Crystal, Space group, Method, Bulk modulus [GPa]
VZn7, Fm-3m, DFT-r2SCAN, 88